Si(100)-(2×1), with one H on each dimer atom, band of the bend of CH bonded to two C (mixed with the C-C stretch of CH bonded to two C; the 3rd highest in wavenumber of 7 such; 2 modes per cell) at the reacting site after the step Si-H* + CoCp2 → Si-C5H5* + CoH(C5H5), 1.2 nm² cell
functional: DFT-PBEsol
remark: not checked against measurements; the product may have lower forms; rough, from few k-points
IR intensity per cell summed over both in-plane directions: 26 km/mol

clean (111) surface of aluminum, band of the Al-F stretch of F bonded to Al and Mo (the lower in wavenumber of 2 such; 3 modes per cell) at the reacting site after the step MoF6 → MoF5* + F*, A_cell = 1.1 nm²
functional: DFT-PBEsol
remark: not checked against measurements; the product may have lower forms
absolute IR intensity A per cell (E-field perpendicular to the surface): 4.0 km/mol

OH-terminated α-cristobalite SiO2(101) with 4.9 single Si-OH groups per nm², band of the Si-O stretch of OH bonded to Hf and Si (mixed with the torsion of OH bonded to Si; 2 modes per cell) at the reacting site after the step O-HfCl3* + H2O → O-HfCl2(OH)* + HCl (earlier: HfCl4 binds at O-H and loses Cl as HCl), A_cell = 1.6 nm²
functional: DFT-PBEsol
remark: not checked against measurements; the product may have lower forms; rough, from few k-points
IR intensity per cell summed over both in-plane directions: 330 km/mol

β-Si3N4(0001) covered with NH2 (6.0 nm⁻²) and NH (6.0 nm⁻²), band of the skeletal bend at Ru bonded to six C and N (mixed with the skeletal bend at C bonded to O and Ru; skeletal bend at CH bonded to two C and Ru; one mode per cell) at the reacting site after the step Ru(chd)(CO)3 → Ru(chd)(CO)2* + CO (chd = 1,3-cyclohexadiene), A_cell = 1.5 nm²
functional: r2SCAN+rVV10
remark: not checked against measurements; the product may have lower forms; less sure, as it couples to atoms that were held
absolute IR intensity A per cell (E-field perpendicular to the surface): 12 km/mol

cubic (zinc-blende) ZnS(110) with H2S adsorbed two-thirds molecularly and one-third dissociatively as SH and H, at one molecule per surface Zn site, band of the scissor of SH2 bonded to Zn (the higher in wavenumber of 2 such; one mode per cell) at the reacting site after the step S-H* + SiMe3(NMe2) → S-SiMe3* + HNMe2, A_cell = 1.2 nm²
functional: DFT-PBEsol
remark: not checked against measurements; the product may have lower forms; rough, from few k-points
IR intensity per cell summed over both in-plane directions: 86 km/mol

adsorbate-free Ge(100) with tilted dimers in a p(2×2) arrangement, band of the Mo-O stretch of O bonded to Mo (one mode per cell) at the reacting site before the step MoO2Cl* → MoO2* + Cl* (earlier: MoO2Cl2 dissociates at its bond to Cl), A_cell = 1.3 nm²
functional: r2SCAN+rVV10
remark: not checked against measurements
absolute IR intensity A per cell (E-field perpendicular to the surface): 0.7 km/mol

clean rutile SnO2(110), band of the Sn-Cl stretch of Cl bonded to Sn (one mode per cell) at the reacting site after the step HfCl4 → HfCl3* + Cl*, A_cell = 1.3 nm²
functional: rev-vdW-DF2
remark: not checked against measurements; the product may have lower forms; less sure, as it couples to atoms that were held
absolute IR intensity A per cell (E-field perpendicular to the surface): 16 km/mol

bare Mo(110), band of the bend of CH bonded to two C and two Mo (mixed with the bend of CH bonded to two C and Mo; C-C stretch of CH bonded to two C and Mo; the 3rd highest in wavenumber of 5 such; one mode per cell) at the reacting site after the step C5H5* → C5H4* + H* (earlier: Cp is adsorbed alone), 1.1 nm² cell
functional: DFT-PBEsol
remark: not checked against measurements; the product may have lower forms
absolute IR intensity A per cell (E-field perpendicular to the surface): 2.9 km/mol

bare Co(0001), band of the bend of NH bonded to C and two Co (mixed with the bend of CH bonded to two C; the highest in wavenumber of 3 such; one mode per cell) at the reacting site after the step aniline → NHPh* + H* (aniline dissociates at a bond to H), 0.8 nm² cell
functional: rev-vdW-DF2
remark: not checked against measurements; the product may have lower forms
absolute IR intensity A per cell (E-field perpendicular to the surface): 0.4 km/mol

amorphous InGaZnO4 with 6.9 OH/nm², band of the rock of CH3 bonded to Sn (the higher in wavenumber of 2 such; 2 modes per cell) at the reacting site after the step O-SnMe3* + H2O → O-SnMe2(OH)* + CH4 (earlier: SnMe4 binds at O-H and loses Me as CH4), A_cell = 1.2 nm²
functional: DFT-PBEsol
remark: not checked against measurements; one small patch, and a learned potential made the glass; another conformer than in r2SCAN+rVV10; the product may have lower forms; rough, from few k-points
IR intensity per cell summed over both in-plane directions: 60 km/mol

2×2 In0.5Ga0.5P(001) surface under H coverage, band of the umbrella of CH3 bonded to Zn (one mode per cell) at the reacting site after the step Zn(CH3)2(g) + H* → ZnCH3* + CH4(g) (at a surface P atom; with one H on each dimer), A_cell = 1.3 nm²
functional: DFT-PBEsol
remark: not checked against measurements; the product may have lower forms
absolute IR intensity A per cell (E-field perpendicular to the surface): 0.3 km/mol

hydroxylated m-HfO2(-111) with 2.3 terminal and 2.3 bridging OH groups per nm², band of the bend of CH bonded to two C and Ru (mixed with the C-C stretch of CH bonded to two C and Ru; the highest in wavenumber of 6 such; 2 modes per cell) at the reacting site after the step O-H* + RuCp2 → O-Ru(C5H5)* + CpH, A_cell = 1.3 nm²
functional: r2SCAN+rVV10
remark: not checked against measurements; the product may have lower forms
absolute IR intensity A per cell (E-field perpendicular to the surface): 0.2 km/mol

clean (0001) surface of ruthenium, band of the umbrella of CH3 bonded to N (one mode per cell) at the reacting site after the step NMe2* → NMe* + CH3* (earlier: NMe2 is adsorbed alone), A_cell = 1.0 nm²
functional: r2SCAN+rVV10
remark: not checked against measurements; the product may have lower forms
absolute IR intensity A per cell (E-field perpendicular to the surface): 3.1 km/mol

(0001)-oriented α-Al2O3 with a hydroxylated surface (15.3 bridging OH sites/nm²), band of the O-H stretch of OH bonded to two Al (the lower in wavenumber of 2 such; 3 modes per cell) at the reacting site before the step Ru(dmbd)(CO)3 → Ru(dmbd)(CO)2* + CO (dmbd = 2,3-dimethylbutadiene), A_cell = 1.4 nm²
functional: DFT-PBEsol
remark: not checked against measurements
absolute IR intensity A per cell (E-field perpendicular to the surface): 21 km/mol

clean (111) surface of iridium, band of the symmetric C-H stretch of CH3 bonded to Ga (2 modes per cell) at the reacting site after the step GaMe3 → GaMe2* + Me*, A_cell = 1.0 nm²
functional: DFT-PBEsol
remark: not checked against measurements; the product may have lower forms
absolute IR intensity A per cell (E-field perpendicular to the surface): 5.0 km/mol